[DFT (r2SCAN)] Ca₂PI [R3̄m, No. 166], (101̄7) surface: γ_surf = 0.45 J/m2